Q: What does GGA-PBEsol give for tetragonal CrN [No. 139] (+2.4% biaxial strain in the (100) plane) (remark: doubtful)?
A: The density of states within about 0.4 eV of the Fermi level is 0.636 states/eV per atom.

Q: What does LDA give for trigonal Ge$_3$Si$_5$C$_4$ [No. 156] (at 1.5 GPa)?
A: The density of states within about 0.4 eV of the Fermi level is 0.233 states/eV per atom.

Q: What does RPBE give for tetragonal Fe$_3$Co$_2$Cu$_7$ [No. 115]?
A: The density of states within about 0.4 eV of the Fermi level is 0.832 states/eV per atom, the spin polarisation near the Fermi level is -64.81 % and the largest spin moment on one atom is 2.777 μB.

Task: estimate the GGA-PBEsol result for orthorhombic MnCoPd$_2$ [No. 47].
Answer: density of states within about 0.4 eV of the Fermi level 1.050 states/eV per atom and largest spin moment on one atom 3.553 μB

Q: What does LDA give for orthorhombic AuAg$_9$In$_2$ [No. 65] (+2.25% shear strain between [001] and [010])?
A: The density of states within about 0.4 eV of the Fermi level is 0.294 states/eV per atom.

Task: estimate the LDA result for monoclinic Pb$_2$CGe [No. 8] (-3% biaxial strain in the (100) plane, other dimensions held) (remark: doubtful).
Answer: density of states within about 0.4 eV of the Fermi level 0.311 states/eV per atom

Task: estimate the GFN1-xTB (tight binding) result for thiospinel LiTi$_2$S$_4$.
Answer: density of states within about 0.4 eV of the Fermi level 0.867 states/eV per atom

Q: What does WC give for Mo2Ni3P [P63/mmc] (-2.25% biaxial strain in the (10-10) plane, other dimensions held)?
A: The density of states within about 0.4 eV of the Fermi level is 0.793 states/eV per atom.